Calculations on CaTi2SnO6 (Amm2) with r2SCANh yield a high-frequency dielectric constant ε_∞ of 4.77, a frequency of the softest optical mode at the Brillouin-zone center of 112 cm^-1 and a maximum zone-center phonon frequency with LO-TO splitting of 912 cm^-1.

Calculations on Ca2Hf3O8 (C2/m) with r²SCAN yield a high-frequency dielectric constant ε_∞ of 3.60, a frequency of the softest optical mode at the Brillouin-zone center of 88 cm^-1 and a maximum zone-center phonon frequency with LO-TO splitting of 674 cm^-1.

Calculations on ordered Ga0.5Al0.5Sb (R3m) with HSEsol yield a high-frequency dielectric constant ε_∞ of 11.78, a frequency of the softest optical mode at the Brillouin-zone center of 49 cm^-1 and a maximum zone-center phonon frequency with LO-TO splitting of 339 cm^-1.

Calculations on CaNbO4 (P2_1/c) with HSE yield a high-frequency dielectric constant ε_∞ of 4.03, a frequency of the softest optical mode at the Brillouin-zone center of 64 cm^-1 and a maximum zone-center phonon frequency with LO-TO splitting of 956 cm^-1.

Calculations on TaO(AsO4) (Pnma) with HSE yield a high-frequency dielectric constant ε_∞ of 3.27, a frequency of the softest optical mode at the Brillouin-zone center of -45 cm^-1 and a maximum zone-center phonon frequency with LO-TO splitting of 1099 cm^-1.

Calculations on calcite-type InBO3 (R-3c) with r2SCANh yield a high-frequency dielectric constant ε_∞ of 3.30, a frequency of the softest optical mode at the Brillouin-zone center of 158 cm^-1 and a maximum zone-center phonon frequency with LO-TO splitting of 1410 cm^-1.

Calculations on ordered Ga0.5Al0.5Te (P-6m2) with r²SCAN yield a high-frequency dielectric constant ε_∞ of 7.79.

With r²SCAN, we obtain for Ag2BeSiS4 (Pc) a high-frequency dielectric constant ε_∞ of 5.84.

With HSE06, on the structure from r2SCAN+U, we obtain for Mn3Ta2O8 (I41/a) a high-frequency dielectric constant ε_∞ of 4.44.

Calculations on ordered Ba0.5Sr0.5ZrO3 (I4mm) with HSE yield a high-frequency dielectric constant ε_∞ of 4.11, a frequency of the softest optical mode at the Brillouin-zone center of -125 cm^-1 and a maximum zone-center phonon frequency with LO-TO splitting of 835 cm^-1.

With HSE06, on the structure from r2SCAN+U, we obtain for LaMoO4 (C2/c) a high-frequency dielectric constant ε_∞ of 4.63.

Calculations on (CH8N5)(C4N5) (P21) with r²SCAN yield a high-frequency dielectric constant ε_∞ of 2.53, a frequency of the softest optical mode at the Brillouin-zone center of 25 cm^-1, a maximum zone-center phonon frequency with LO-TO splitting of 3647 cm^-1 and an average frequency ω_avg of the polar lattice vibrations of 102 cm^-1.